optB88-vdW//rev-vdW-DF2 gives the reaction Ir(cod)(Cp)* → Ir(cyclo[CCH2CH2CHCHCH2CH2CH])(Cp)* + H* on Ir(211) (cod: 1,5-cyclooctadiene) (remark: this method puts whole depositions too far uphill) a reaction energy for separately adsorbed reactants and products of -2.94 eV.
r2SCAN predicts that an In atom (bonded to 5 O; to 4 O without the defect; 3.95 Å from the defect) at an O vacancy (charge +2; the missing O was bonded to 4 In; nearest metals In at 2.1 Å, In at 2.2 Å, In at 2.4 Å, In at 2.8 Å and In at 3.6 Å) in amorphous In-Zn-O with In:Zn = 5:1 (remark: not checked against measurements; a learned potential made the glass; without the cell's charged background, about 0.2 eV higher per unit of positive charge; with the core hole its sign may differ) has a ΔEB(In 1s, initial state) with respect to the pristine-film In average of -0.37 eV and an In 1s binding energy shift without final-state effects, relative to the same atom in the absence of the defect of -0.27 eV.
DD-PBE0 on HSE06 geometries predicts that a Si dopant on a Hf site (Si_Hf) in ferroelectric orthorhombic hafnia (charge -1, spin 1/2, about C1 symmetry, nucleus: O with 3 Hf at 2.07 to 2.19 Å, 2.55 Å from the atom with the most spin) (remark: the electron may be partly the host's own) has an isotropic hyperfine parameter a for ¹⁷O of -25.4 MHz, an anisotropic ¹⁷O hyperfine coupling constant b (A∥ = a + 2b) of -3.66 MHz, a ¹⁷O quadrupole coupling constant of 1.45 MHz and a Voronoi spin population of the atom of 0.035 electrons.
ωB97X-D3(BJ) predicts that the ligand redistribution CrO2Cl2(g) + AlH3(g) → CrH(O)2Cl(g) + AlH2Cl(g) has an internuclear separation of the reacting Cr–Cl bond in the first reactant of 2.11 Å, a Mayer bond index for the Cr-Cl bond that reacts in the first reactant of 1.05, a Cr partial charge in the first reactant (Hirshfeld scheme) of 0.70 e, a length of the aluminum–hydrogen bond that reacts in the second reactant of 1.59 Å, an Al-H Mayer BO (reacting bond, reactant 2) of 0.95 and a q_Hirshfeld(Al) in reactant 2 of 0.49 e.
PBEsol predicts that cobalt on Al sites in the RuAl(110) / Ti-terminated TiN(111) coincidence interface (one solute atom per 1.64 nm², with TiN strained 1.7% and -1.2% to fit a 13:21 surface-cell match at 11.3° rotation) (remark: the same calculation in r2SCAN missed its lab check; an idealized interface, with no sites tried inside the TiN; the conductor would break within itself first) has an effect of solute on work of separation, per solute atom, Rice-Wang (positive = cohesion-enhancing, negative = embrittling), TiN-side fracture surface carrying the solute of 2.55 eV.
PBEsol gives N at the coincidence interface of Mo(110) with N-terminated wurtzite AlN(000-1) (one solute atom per 0.84 nm², with AlN strained 1.4% and -0.6% to fit a 6:5 surface-cell match at 19.5° rotation) (remark: the same calculation in r2SCAN missed its lab check; an idealized interface, with no sites tried inside the AlN) a change in Griffith work of interfacial separation per solute atom (Rice-Wang, negative if embrittling), solute on the molybdenum fracture surface of -0.90 eV.
r2SCAN predicts that TiSi2 in Fddd (C54 structure, axes b < a < c, in shear on (011) along [0-11], other stresses relaxed) has a minimum phonon frequency over q-points commensurate with a small supercell at a shear strain of 21% (excluding acoustic modes at Γ, imaginary given as negative) of 1.27 THz.
rev-vdW-DF2 on r²SCAN+rVV10 geometries gives one Ne atom on free-standing monolayer 1H-WS2 with two S vacancies, one in each face and as close as they can be (remark: r2SCAN+rVV10 missed its lab check on the few such cases measured) a ΔE_ads in the physisorption well (negative when bound) of -0.057 eV.
PBEsol + Boltzmann transport with a constant mean free path gives Ca2Cu6P5 in I4/mmm (structure optimized with r2SCAN) (remark: the same calculation in r2SCAN missed its lab check) an ordinary Hall coefficient R0 at 295 K in a weak field parallel to a (negative for electron-like carriers) of 8.93 ×10⁻¹⁰ m³/C, a low-field ordinary Hall coefficient RH at 295 K for B ∥ c of -1.46 ×10⁻¹⁰ m³/C and an orientationally averaged weak-field ordinary Hall coefficient at 295 K of 5.47 ×10⁻¹⁰ m³/C.
r²SCAN+rVV10 predicts that a Pbcn GeO2 (001) slab model (α-PbO2 prototype, 5 cation layers, no substrate) (indexing cell: 4.3 × 5.3 × 4.8 Å, adsorbates: none) (remark: not checked against measurements) has a longitudinal surface stress along the 4.30 Å edge of the surface cell (negative if compressive) of -0.94 N/m, a τ⊥ (surface stress normal to the 4.30 Å cell edge, tension positive) of -5.67 N/m and an unsigned shear surface stress along the cell's 4.30 Å side of 0.00 N/m.
harmonic transition-state theory on r²SCAN+rVV10//rev-vdW-DF2 gives hydrogen transfer from adsorbed CH3NCH to the N-terminated ε-TaN(10-11) surface to form adsorbed CH2NCH (remark: the same calculation in rev-vdW-DF2 missed its lab check on barriers) a 200 °C forward rate constant, log10(k/s⁻¹) of 0.9, a 300 °C forward rate constant, log10(k/s⁻¹) of 2.9, a 400 °C forward rate constant, log10(k/s⁻¹) of 4.4 and a log10 of the reverse rate coefficient in s⁻¹ per surface site at 300 °C, for unit coverages of the reacting species of -2.6.
rev-vdW-DF2//r²SCAN+rVV10 gives the reaction RuCp2 → C10H9Ru* + H* (by C-H scission; RuCp2 = bis(cyclopentadienyl)ruthenium) at a full inhibitor layer of butanethiol (bound by BuSH → C4H9S* + ½ H2; 6.1 per nm²), less one molecule per cell, on clean (111) facet of Cu (1.48 nm² supercell) (remark: not checked against measurements) a transition-state energy relative to the separated reactants of 2.19 eV, a reaction barrier from the adsorbed state of 2.32 eV, a change in transition-state energy on inhibition, inhibited minus uninhibited, most favourable site on each surface of 1.72 eV and a reaction energy to the adsorbed products, relative to the separated reactants of 1.74 eV.
RPBE on r²SCAN+rVV10 geometries predicts that a P4mm KNbO3(001) slab between two VO2-terminated SrVO3(001) electrodes held at the same potential (KO-terminated film of 17 cation planes, cubic perovskite SrVO3 electrodes coherently strained to the film, sharp interfaces, monodomain) (remark: not checked against measurements; sensitive to the k-mesh; sensitive to spin; carriers spilled into the film in r2SCAN+rVV10, so barriers and fields reflect a pinned band edge, not the interface) has an E⊥ in the film (normal to the film plane, negative if opposing P) of -0.6 MV/cm.
DD-r²SCAN + one-dimensional multiphonon theory with HSE06 coupling predicts that a vacancy of Si in zinc-blende SiGe in F-43m (an ordered alloy, net spin 2 μB at charge -2 and 1 μB at charge -3) (remark: the spin is unsure; such values missed their lab check badly, and real capture can be far faster) has a direct nonradiative multiphonon electron capture cross section at T = 300 K, initial charge state -2 of 9.6e-19 cm².
LC-ωPBE-D3(BJ)/SMD//B3LYP-D4 with no outer waters gives the aqueous conversion of [Hf(C2H4NO2)(OH)5]²⁻ (pentagonal bipyramidal, singlet, ligand bound by 1 amine N and 1 carboxyl O) to [Hf(C2H4NO2)(OH)5]²⁻ (octahedral, singlet, ligand bound by 1 amine N) (ligand, in any protonation state: glycinate) (remark: not checked against measurements) a change in standard Gibbs free energy at 25 °C of 5.6 kJ mol⁻¹.
transition-state theory on r²SCAN+rVV10 gives the reaction O-H* + Ru(chd)(CO)3 → O-Ru(CO)3(chd·H)* (Ru(chd)(CO)3 = tricarbonyl(1,3-cyclohexadiene)ruthenium) at a full inhibitor layer of (dimethylamino)trimethylsilane (bound by SiMe3(NMe2) + H* → SiC3H9* + C2H7N; 2.8 per nm²), less one molecule per cell, on amorphous SiO2 with 4.1 OH per 100 Å² of surface (in-plane cell area 1.45 nm², pressure of the gas 10 Pa) (remark: not checked against measurements; one patch of a glass that a learned potential made; the slab has a lower form; with estimated vibrations) a log10 of the pre-exponential factor for the reaction from the adsorbed state in s⁻¹ at 250 °C of 12.5 and a log10(k/s⁻¹) from the adsorbed state at 250 °C of -4.7.
r²SCAN with semicore states predicts that an O atom (bonded to 2 In, 1 Ga and 1 Zn at 1.97 to 2.24 Å) in amorphous InGaZnO4 (cooled at 3 K/ps) (defect-free, quenched sample 8) (remark: such values missed their lab check; a learned potential made the glass; the sign means little, as η is near 1) has a ¹⁷O quadrupolar coupling constant C_Q of 1.94 MHz.
HSE06 (partly with r²SCAN force constants) + T-matrix and Boltzmann transport gives a Si interstitial defect (Si_i) in aluminum arsenide (AlAs) (+2 charge state, 1 × 10²⁰ defects per cm³, at 300 K within the relaxation time approximation, excluding scattering by free carriers) (remark: the same calculation in r2SCAN missed its lab check on dopants that give free carriers; the defect's scattering is probably a little low) a 50% accumulation frequency of the lattice thermal conductivity of 2.1 THz and a phonon MFP Λ at κ_cum/κL = 50% of 170 nm.
RPBE//r²SCAN+rVV10 gives the reaction La(hfac)2* + F* + Hhfac(g) → La(hfac)3* + HF(g) at a top La atom (originally bonded to 9 F) on LaF3 surface with (0001) orientation (1.33 nm² surface cell) (remark: not checked against measurements; a state may be metastable; crowded by its periodic images) a ligand-uptake reaction energy of 2.38 eV.
r²SCAN+rVV10 gives Si(111), each top Si atom capped by one H, after adsorption of 0.9 HCl nm⁻² (1.15 nm² surface cell) (remark: a rebuilt layer, which a real surface needn't reach) a q_Si from Bader analysis before modification, averaged over surface Si that will bond to 1 added Cl of 0.67 e, a mean Bader charge of surface Si bonded to 1 added Cl, after modification of 0.56 e, an initial mean bond distance to back-bonded Si neighbours, intact bonds, for surface Si that takes up 1 added Cl of 2.346 Å and a dbb(Si–Si), mean over intact back bonds, after modification, surface Si bonded to 1 added Cl of 2.343 Å.
B2GP-PLYP-D3(BJ)//ωB97X-D3(BJ) gives the reaction Mo(CO)2(PF3)(g) + e⁻ → Mo(CO)(PF3)⁺(g) + CO(g) + 2e⁻ (remark: not checked against measurements; a ground state's spin is unsure) a 0 K thermochemical limit for the reaction of 9.97 eV.
ωB97M-V/SMD//B3LYP-D4 gives the first transition state in the aqueous oxidation of the Si-H bond of Si(SiH3)(OH)2-H (a cluster model of silicon) by HO2⁻ (3 further explicit waters, etchant at 1 mol/L, multistep oxidation; at this point: Si-O forms) a Wiberg bond index of the Si–H bond to the leaving group of 0.81, an IAO charge on the central Si atom of 1.23 e, a charge of the departing H atom in the intrinsic atomic orbital basis of -0.26 e and a Si-O WBO (bond being formed) of 0.22.
harmonic transition-state theory on RPBE//rev-vdW-DF2 gives the reaction CH3CH2CH3* → CH3CH2CH2* + H* on Ni-terminated δ-Ni2Si(100) (axes b < a < c) (remark: the reactant is unbound in this method, so this means little) a 200 °C forward rate constant, log10(k/s⁻¹) of 4.1, a 300 °C forward rate constant, log10(k/s⁻¹) of 5.6 and a 400 °C forward rate constant, log10(k/s⁻¹) of 6.6.
RPBE on r²SCAN geometries predicts that interstitial Li in amorphous TaN (atom relaxed after insertion at the largest voids, unweighted mean over sites) (remark: not checked against measurements; a learned potential made the glass; the glass settled further at some sites) has a formation energy in the Li-rich limit (bulk Li reference) of -0.56 eV.
transition-state theory on r²SCAN+rVV10 predicts that the reaction Ru(EtCp)2 → C14H17Ru* + H* (by C-H scission, on the surface's metal atoms; Ru(EtCp)2 = bis(ethylcyclopentadienyl)ruthenium) at a full inhibitor layer of acetic acid (bound by AcOH → C2H3O2* + ½ H2; 5.6 per nm²) on clean TiN(100) (in-plane cell area 1.78 nm², pressure of the gas 10 Pa) (remark: not checked against measurements; from a constrained structure, not a true saddle; the final products' energy is unknown; with estimated vibrations) has a log10 of the net rate per site in s⁻¹ at 150 °C, ignoring competing reactions of -31.7, a log10 of the net rate per site in s⁻¹ at 250 °C, ignoring competing reactions of -25.8 and a log10 of the net rate per site in s⁻¹ at 350 °C, ignoring competing reactions of -21.8.
rev-vdW-DF2//r²SCAN+rVV10 predicts that the reaction CH3* → CH2* + H* (decomposition of an adsorbed fragment; the group's H moves to a surface C atom that is bonded to its site) at two bonded surface atoms (Si-CH3 and bare C) on otherwise H-saturated 4H-SiC(11-20) (1.07 nm² surface cell) (remark: not checked against measurements) has a reaction energy of 0.08 eV.
r2SCAN gives the As-N pair (As_C–N_C) in diamond (carbon) (energetically preferred configuration in each charge state) a lowest principal value of the force dipole tensor at defect charge q = 0 (positive when it dilates the crystal) of 10.2 eV, a middle principal value of the elastic dipole tensor Pij at q = 0 (positive = expands the crystal) of 31.8 eV and a highest principal component of the elastic dipole tensor, P_max (charge state 0, positive for expansion of the host) of 64.8 eV.
PBEsol + a Boltzmann size-effect model predicts that antifluorite dirhodium phosphide (no grain boundaries, completely diffuse surface scattering, orientation average) (remark: not checked against measurements; its bulk resistivity comes from a calculation that missed its lab check) has an electrical resistivity as a 5 nm thin film at 295 K of 11.8 uOhm cm, an electrical resistivity as a 10 nm thin film at 295 K of 8.11 uOhm cm, an electrical resistivity as a 20 nm thin film at 295 K of 6.02 uOhm cm and an electrical resistivity as a 50 nm thin film at 295 K of 4.65 uOhm cm.
transition-state theory on HSE06-D3(BJ)//r²SCAN+rVV10 gives the reaction N-H* + Hf(NMe2)4 → N-Hf(NMe2)3* + HNMe2 (Hf(NMe2)4 = tetrakis(dimethylamido)hafnium) at a full inhibitor layer of butylamine (bound by BuNH2 → C4H11N*; 1.7 per nm²) on amorphous Si3N4 film surface with NH2 and NH site densities of 4.3 and 4.3 nm⁻², respectively (in-plane cell area 1.16 nm², pressure of the gas 10 Pa) (remark: not checked against measurements; its edge-sharing tetrahedra may be unusually reactive; one patch of a glass that a learned potential made; the reference layer relaxed to a lower form; the slab has a lower form; with estimated vibrations) a log10 of the net rate per site in s⁻¹ at 150 °C, ignoring competing reactions of 2.1, a log10 of the net rate per site in s⁻¹ at 250 °C, ignoring competing reactions of 0.3 and a log10 of the net rate per site in s⁻¹ at 350 °C, ignoring competing reactions of -0.8.
r²SCAN+rVV10 predicts that the Ru/o-Hf0.5Zr0.5O2/Ru stack in short circuit ((111)-oriented Pca2_1 film, (0001)-oriented metal) (6 cation planes thick, ordered alloy, at +2% biaxial strain, hcp Ru strained to fit the film, abrupt single-domain model, polarization counted from cubic fluorite, planes counted from the interface that the polarization points away from) (remark: not checked against measurements) has an average Bader charge of the cations in cation plane 1 of 2.56 e, an average Bader charge of the cations in cation plane 2 of 2.67 e, an average Bader charge of the cations in cation plane 3 of 2.68 e, an average Bader charge of the cations in cation plane 4 of 2.68 e, an average Bader charge of the cations in cation plane 5 of 2.67 e and an average Bader charge of the cations in cation plane 6 of 2.52 e.
ωB97M-V//ωB97X-D3(BJ) gives the gas-phase dissociative ionization e⁻ + PhEt → C8H9 (SMILES C[CH]c1ccccc1) + H⁺ + 2 e⁻ (parent molecule: ethylbenzene) a 0 K thermochemical limit for the reaction of 17.16 eV.
HSE06 ΔSCF on r²SCAN geometries gives B on Ge's site next to Sn on Ge's site in diamond-cubic Ge in Fd-3m (at the measured lattice, charge -1, atom: Ge with 3 Ge at 2.44 to 2.45 Å and 1 Sn at 2.61 Å, 2.6 Å from the defect) (remark: such values missed their lab check; one k-point can split like atoms by about 0.3 eV) a Ge 2p core-level shift relative to the perfect crystal of -0.35 eV.